Computed values

compound & case & theory & remark & static k value perpendicular to the c-axis at fixed strain & static dielectric constant along c at fixed strain \\
\hline
B-Gd co-doped wurtzite AlN with 8.33% B and 8.33% Gd on the cation sites & stress-free, one quasi-random Al40B4Gd4N48 cell & HSE & - & 9.28 & 10.72 \\
wurtzite-type GaN with gadolinium substituted on 33.3% of the cation sites & (0001) film at +2% biaxial strain, one quasi-random Ga32Gd16N48 cell & r2SCAN+rVV10 & not checked against measurements & 12.55 & 16.38 \\
wurtzite AlN with Mg on 8.33% of the cation sites and Ti on 8.33% of the cation sites & (0001) film at -1% biaxial strain, one quasi-random Al40Mg4Ti4N48 cell & r²SCAN & not checked against measurements & 8.42 & 10.62 \\
Ca-Hf co-doped wurtzite AlN with 16.7% Ca and 16.7% Hf on the cation sites & (0001) film at -2% biaxial strain, one quasi-random Al32Ca8Hf8N48 cell & DFT-LDA & not checked against measurements & 10.02 & 12.00 \\
wurtzite ZnO with Mg on 33.3% of the cation sites & (0001) film at -3% biaxial strain, one quasi-random Zn32Mg16O48 cell & DFT-LDA & not checked against measurements & 7.31 & 7.83 \\
Zr-doped wurtzite AlN with Zr on 12.5% of cation sites and charge-compensating vacancies on 4.17% of cation sites & stress-free, one quasi-random Al40Zr6N48 cell & r²SCAN & - & 8.91 & 13.15 \\
wurtzite-structure GaN with an overall cation-site Sc fraction of 16.7% and the dopants placed only in every other basal plane & stress-free, Ga40Sc8N48 cell & DFT-LDA & not checked against measurements & 10.46 & 11.69 \\
wurtzite ZnO with Be on 8.33% of the cation sites & stress-free, one quasi-random Zn44Be4O48 cell & GGA-PBEsol & not checked against measurements & 9.64 & 10.52 \\
Si-doped wurtzite AlN with Si on 6.25% of cation sites and charge-compensating vacancies on 2.08% of cation sites & (0001) film at -3% biaxial strain, one quasi-random Al44Si3N48 cell & GGA-PBEsol & not checked against measurements & 8.07 & 9.44 \\
wurtzite GaN with Dy on 25% of the cation sites & stress-free, one quasi-random Ga36Dy12N48 cell & HSE & not checked against measurements & 10.65 & 13.07 \\
wurtzite Al0.67Sc0.33N with In on 2.08% of the cation sites & stress-free, one quasi-random Al31Sc16InN48 cell & GGA-PBEsol & - & 10.06 & 13.90 \\
wurtzite-type AlN with indium substituted on 8.33% of the cation sites & stress-free, one quasi-random Al44In4N48 cell & r2SCAN+rVV10 & - & 8.07 & 9.46 \\
wurtzite AlN with Ca on 12.5% of the cation sites and Ti on 12.5% of the cation sites & stress-free, one quasi-random Al36Ca6Ti6N48 cell & DFT-LDA & - & 10.08 & 12.27 \\
wurtzite-phase ZnO with an uncompensated oxygen vacancy concentration of 2.08% of O sites & stress-free, Zn48O47 cell & HSE & not checked against measurements & 8.59 & 9.50 \\
Ca-Zr co-doped wurtzite AlN with 8.33% Ca and 8.33% Zr on the cation sites & (0001) film at -2% biaxial strain, one quasi-random Al40Ca4Zr4N48 cell & r²SCAN & not checked against measurements & 8.81 & 10.82 \\
Zr-doped wurtzite Al$_{0.75}$Sc$_{0.25}$N with Zr on 12.5% of cation sites and charge-compensating vacancies on 4.17% of cation sites & stress-free, one quasi-random Al28Sc12Zr6N48 cell & HSE & - & 10.08 & 17.23 \\